Calculated properties

Sc2TiO5 (Cmc21), Mn substituting for Sc (site 1 of 2), 1 in 12 / r²SCAN / lattice constant a 3.836 Å / lattice constant b 10.06 Å / lattice constant c 10.28 Å / mean distance from the doped site to its 6 nearest neighbours 2.054 Å / change in volume per atom -0.662 %
AgAu (Pmma) / HSE / calculated band gap 0.0 eV
Mo9Ta2 (P-1) / LDA / density of states within about 0.4 eV of the Fermi level 0.536 states/eV per atom
CoV11 (Immm) / r²SCAN / volume 13 Å³/atom
GaMg2N4Sb (Pmc21) / r²SCAN (remark: doubtful) / hole mass (harmonic mean over directions) 1.503 m_e
CuLaPdY (F-43m), Ag-on-Cu substitution (Ag_Cu), 1 in every 8 substituted / LDA / density of states within about 0.4 eV of the Fermi level 0.812 states/eV per atom
AlAs2B (P-4m2), (100)-oriented surface, 12.8 Å thick film / HSE / ionization energy 5.1 eV
GeO12Si3Zn4 (Cm) / rigid-ion Morse (force field) / volume 13 Å³/atom
CdMgSe3Zn (Imm2), (010)-oriented surface, 6.2 Å thick film / GGA-PBEsol / electron affinity 3.8 eV
Mn2Rh6B (Fm-3m), (111) surface, 8.9 Å film / HSE / work function 4.6 eV
cristobalite-type GeO2 (P41212), H-on-O substitution (H_O), 1 in every 16 substituted / DD-r²SCANH / calculated gap between filled and empty levels 3.395 eV / net spin moment of the cell 1 μB / largest spin moment on one atom 0.124 μB
CdK2O4Ti (I-4), vanadium-on-Ti substitution, 1 in every 4 substituted / r²SCAN / substitution energy 2.3 eV
Al4Co3Ru5Ta4 (P-43m) / LDA / density of states within about 0.4 eV of the Fermi level 0.575 states/eV per atom / spin polarisation near the Fermi level 10.36 % / largest spin moment on one atom 0.423 μB
D03 Mn3Si / vdW-DF2 / density of states within about 0.4 eV of the Fermi level 1.046 states/eV per atom / spin polarisation near the Fermi level 54.93 % / largest spin moment on one atom 1.959 μB; vs experiment: ordered moment 0.19 μB (DO3, for Mn, A,C site)
CoNb3S6 (P6322), Sn substituting for Nb (site 1 of 2), 1 in 12 / BEEF-vdW (remark: doubtful: it includes the strain energy of another functional's geometry) / substitution energy 4.7 eV
ScPt5Zn4 (P4/mmm), (110) surface, 8.2 Å film / HSEsol (remark: doubtful: it includes the strain energy of another functional's geometry) / surface energy 1.8 J/m2